Simulation summary

* Bi2 Ni2 Sc1 Y1 [P-4m2, no. 115]: HSE06 (remark: doubtful: it includes the strain energy of another functional's geometry) ΔE_mix vs. F-43m YNiBi and F-43m ScNiBi 14.40 meV atom⁻¹